Calculated properties

* TiSiC2 (P63mc), (0001)-plane biaxial strain: -1.5%: DFT-PBE ΔE vs. the undeformed cell 6.035 meV/atom, average in-plane stress (σxx + σyy)/2 (tensile > 0) -5.421 GPa